With r²SCAN, we obtain for the substitutional-interstitial Mg-O pair (Mg on the Cu site) in cubic Cu in Fm-3m, No. 225 (108-site supercell, pair separation 4.07 Å, 1 common host neighbor, O coordinated by 6 Cu) (remark: not checked against measurements) a binding energy Eb (positive values indicate an attractive interaction) of 0.020 eV. With PBEsol on HSE06 geometries, we obtain for Zn on Ga's site in InGaZnO4 in P2/m (Ga and Zn ordered in rows, charge +1, spin 1, about Cs symmetry, nucleus: Zn with 4 O at 1.94 to 1.99 Å, 2.47 Å from the atom with the most spin, mean of 2 alike) an atomic spin population (Voronoi partitioning) of 0.037 electrons. With HSE06//r2SCAN+rVV10, we obtain for α-Al2O3(0001) (initially bare) at a coverage of 10.2 HBr/nm² (cell area 1.37 nm²) (remark: a rebuilt layer, which a real surface needn't reach) an E_vac(modified) − E_vac(unmodified), each relative to the potential deep in the slab of 2.79 eV. Calculations on Mo(CO)4 adsorbed on Mo(321) with rev-vdW-DF2 (remark: this method missed its lab check) yield an energy of formation from Mo(s), CH4(g), H2O(g) and H2(g) of 2.87 eV. Calculations on the ledge along [011] on the (100) surface terminated by the Al layer of cubic RuAl in Pm-3m, No. 221 (stoichiometric step of single-layer height, not reconstructed, (5 -1 1) vicinal model, terrace width = 10.5 Å, energetically preferred edge termination (PBEsol, midpoint chemical potentials), lowest edge coordination number 6 at Al) with RPBE on rescaled PBEsol geometries (remark: the same calculation in r2SCAN+rVV10 missed its lab check) yield an energy to form one repeat length of step edge of 1155 meV and a step formation energy β per unit length of 270.5 meV/Å. With r2SCAN+rVV10, we obtain for a Cl atom (in Cl3Zr; bonded to Zr, and to Hf of the surface; one of 2 alike) of reacted ZrCl4 (split into Cl3Zr (on Hf and O) and Cl (on Hf)) on monoclinic HfO2(-111) hydroxylated to 2.3 bridged and 2.3 terminal OH groups/nm² (θ = 0.76 nm⁻²) (remark: other products may be lower) a Cl–Zr bond length of 2.47 Å, a bond length between adsorbate Cl and surface Hf of 2.79 Å and a height relative to the topmost heavy atom of the surface before adsorption of 0.9 Å. With r2SCAN+rVV10, we obtain for MoCl5 adsorbed on a full inhibitor layer of pinacolborane (bound by HBpin + H* → BC6H12O2* + H2; 2.8 per nm²), less one molecule per cell, on a-SiO2 with an OH site density of 4.1 sites/nm² (supercell area of 1.45 nm²) (remark: not checked against measurements; one patch of a glass that a learned potential made; the slab has a lower form) an adsorption energy of the intact molecule, negative when bound of -0.75 eV. Calculations on gaseous SrMe2 with PBE0-D3(BJ) yield a permanent dipole moment of 6.34 D, an energy of the highest occupied molecular orbital of -4.99 eV, a theoretical E_gap (HOMO-LUMO) of 3.42 eV, a zero-point energy (ZPE) of 169.1 kJ mol⁻¹, a S°(298 K) of 352 J/(mol K) and a harmonic vibrational frequency of the most intense IR band of 3050 cm⁻¹. With TASK, we obtain for NiSi2 in Fm-3m (remark: not checked against measurements) a G/A (ballistic) across (001) of 0.455 ×10¹⁵ S/m², a G/A (ballistic) across (110) of 0.483 ×10¹⁵ S/m², a G/A (ballistic) across (111) of 0.513 ×10¹⁵ S/m² and an orientation-averaged ballistic conductance per unit area of 0.487 ×10¹⁵ S/m². Calculations on w-AlN with 16.7% Sc on the cation sublattice, ordered as complete columns parallel to c (supercell of Al40Sc8N48, σij = 0 for all components) with LDA (remark: the same calculation in r2SCAN+rVV10 missed its lab check) yield a high-frequency dielectric constant perpendicular to the c axis of 4.93 and a high-frequency dielectric constant parallel to the c axis of 5.15. Calculations on N on O's site in amorphous Ga2O3 with r²SCAN (remark: a learned potential made the glass; not checked against measurements, and a related check on crystals missed) yield a site-to-site standard deviation of the +1/-1 thermodynamic transition level of 0.25 eV and a σ[ε(+1/-1) − EV] over sites of 0.28 eV. With PBE0-D3(BJ)/SMD//B3LYP-D4 with no outer waters, we obtain for the aqueous conversion of [Zn(C3H3NS)(H2O)5]²⁺ (octahedral, singlet, ligand bound by 1 ring N) to [Zn(C3H3NS)(H2O)4]²⁺ (trigonal bipyramidal, singlet, ligand bound by 1 ring N) (balanced by liquid water; ligand, in any protonation state: thiazole) (remark: not checked against measurements) a standard free energy change ΔG° at 25 °C of 8.0 kJ mol⁻¹. With ωB97M-V//PBE0-D3(BJ), we obtain for the gas-phase reaction [InMe2(OtBu)]2 → 2 InMe2(OtBu) (remark: not checked against measurements) a heat of dissociation at 298 K of 224.9 kJ mol⁻¹, a Gibbs energy change on reaction at 298 K and 1 bar of 157 kJ mol⁻¹, a Gibbs energy change on reaction at 500 K and 1 bar of 111 kJ mol⁻¹ and a Gibbs energy change on reaction at 700 K and 1 bar of 66 kJ mol⁻¹. Calculations on a Ga atom (bonded to 5 O; 3.24 Å from the defect) at interstitial H (charge -1; as H on metal; nearest metals In at 1.7 Å, Ga at 2.3 Å, In at 3.0 Å, Ga at 3.2 Å and Ga at 3.2 Å) in amorphous InGaO_x (In/Ga = 3/1) with HSE06 on r2SCAN geometries (remark: such values missed their lab check; a learned potential made the glass; the structure isn't a minimum in HSE06; usually not the lowest form at this charge; includes a lasting rearrangement of the glass; the sign means little, as η is near 1) yield a ⁷¹Ga quadrupolar coupling constant C_Q of 14.9 MHz. With rev-vdW-DF2, we obtain for the reaction Ti(Cp)* → Ti(cyclo[CCHCHCHCH])* + H* on Al-terminated γ-TiAl(110) a C-H separation at the saddle point for the dissociating bond of 1.62 Å, a modulus of the imaginary harmonic frequency of the transition structure on a rigid slab of 1093 cm⁻¹, a net charge on the adsorbate at the saddle point (Bader partitioning) of -0.64 e and a ΔZPE‡ (forward) of -0.21 eV. With r2SCAN-D4//ωB97X-D3(BJ), we obtain for the gas-phase dissociative ionization e⁻ + TaEtCl3 → TaCl3⁺ + C2H5 + 2 e⁻ (remark: not checked against measurements) a thermochemical reaction threshold ΔE(0 K) of 10.06 eV.